Calculated properties

Within hybrid DFT (HSE06), HgHf(BO3)2 (R-3) is found to have a calculated E_g of 4.02 eV.
Within hybrid DFT (HSE06), Na₂MoO₄ (Fd-3m, #227) is found to have a calculated E_g of 6.14 eV. As measured, it has an optical gap of 4.57 eV (absorption edge from [F(R)hv]^2 plot, UV-Vis diffuse reflectance).